DFT results

compound; system; theory; remark; result
θ-alumina; Al-site vacancy (V_Al), charge -2, spin 1/2, on the Al site with 4 O at a mean 1.77 Å, about Cs symmetry, nucleus: O with 4 Al at 1.80 to 2.07 Å, 2.62 Å from the atom with the most spin, mean of 2 alike; HSE06 hybrid DFT; -; "isotropic hyperfine parameter a for ¹⁷O -7.03 MHz; ¹⁷O dipolar hyperfine coupling T (A∥ = a_iso + 2T) -5.82 MHz; quadrupolar coupling constant χ of oxygen-17 -0.95 MHz; EFG asymmetry (Vxx − Vyy)/Vzz 0.65; spin density integrated over the atom's Voronoi cell 0.030 electrons; integrated s spin density inside the atomic PAW sphere 0.001 electrons"
monoclinic hafnium oxide; H-Al pair (Hᵢ–Al_Hf), charge -1, spin 1/2, about C1 symmetry, nucleus: O with 4 Hf at 2.12 to 2.28 Å, 2.16 Å from the atom with the most spin; HSE06 hybrid DFT; this charge is never the stable one; "isotropic hyperfine parameter a for ¹⁷O -3.53 MHz; ¹⁷O dipolar hyperfine coupling T (A∥ = a_iso + 2T) -6.78 MHz; spin density integrated over the atom's Voronoi cell 0.087 electrons; l = 1 component of the spin population in the atom's PAW sphere 0.020 electrons"